Computed values

r²SCAN+U run on Cl4I2NpRb2 (I4/mmm) finished: net spin moment = 0.00 Bohr magnetons per atom
r²SCAN run on AmF6Fr2 (P-3m1) finished: net spin moment = 0.56 Bohr magnetons per atom
r²SCAN+U run on RbCeSn2Cl8 (C2/m) finished: net spin moment = 0.08 Bohr magnetons per atom
r²SCAN run on GaMnNiPt (F-43m) finished: net spin moment = 1.18 Bohr magnetons per atom
r²SCAN run on Mn2Pd8Sn (C2/m) finished: net spin moment = 0.00 Bohr magnetons per atom
r²SCAN run on Cd3Sr5 (I4/mcm) finished: net spin moment = 0.00 Bohr magnetons per atom
r²SCAN run on CrPdV (P4/nmm) finished: net spin moment = 0.00 Bohr magnetons per atom
r²SCAN+rVV10 run on HINpTe (R3m) finished: net spin moment = 0.75 Bohr magnetons per atom
r²SCAN run on MnRh2S4 (Fd-3m) finished: net spin moment = 0.00 Bohr magnetons per atom
r²SCAN run on CoNbNi6 (C2/m) finished: net spin moment = 0.49 Bohr magnetons per atom
r²SCAN run on FeY (Pnma) finished: net spin moment = 0.00 Bohr magnetons per atom
r²SCAN run on CFe2Sn2Y2 (C2/m) finished: net spin moment = 0.00 Bohr magnetons per atom